First-principles data

(1 1 0)-oriented monoclinic AgMnBr3 surface in C2/m, no. 12, thickness t = 11.5 Å by r2SCAN => surface energy 0.16 J/m²
MgCdZnSe3 in P3m1, (11-20) surface, 6.2 Å film by HISS (remark: doubtful: it includes the strain energy of another functional's geometry) => surface energy 0.44 J/m²
(1 0 0)-oriented monoclinic InAlTe3 surface in P21/c, no. 14, thickness t = 12.4 Å by PET-OMAD-S (machine-learned potential) => surface energy 0.15 J/m²
(11-20)-oriented trigonal GaB3N3P surface in P3m1, no. 156, thickness t = 7.2 Å by PBEsol => surface energy 0.10 J/m²
(1 1 0)-oriented tetragonal Au4Si surface in I-42m, no. 121, thickness t = 15.9 Å by PET-MAD-S 1.6 (machine-learned potential) => surface energy 0.85 J/m²
(11-20)-oriented hexagonal TiPdGe surface in P-6m2, no. 187, thickness t = 10.6 Å by r2SCAN => surface energy 1.75 J/m²
(0 0 1)-oriented triclinic LiCdBO3 surface in P-1, no. 2, thickness t = 5.5 Å by PET-OMAD-S (machine-learned potential) => surface energy 0.30 J/m²
AuSn4Sb in C2/c, (010) surface, 8.7 Å film by PBEsol (remark: doubtful) => surface energy 0.56 J/m²
(11-20)-oriented trigonal NaAg2TlSe2 surface in P-3m1, no. 164, thickness t = 4.5 Å by r2SCAN => surface energy 0.36 J/m²
(1 1 0)-oriented cubic V3Ir surface in Fm-3m, no. 225, thickness t = 8.4 Å by r2SCAN => surface energy 2.97 J/m²
(0001)-oriented trigonal Rh7Ni2 surface in P-31m, no. 162, thickness t = 12.8 Å by r²SCAN+rVV10 => surface energy 2.30 J/m²
(11-20)-oriented hexagonal Ti4AlC2S surface in P-6m2, no. 187, thickness t = 4.7 Å by PET-MAD-S 1.6 (machine-learned potential) => surface energy 2.51 J/m²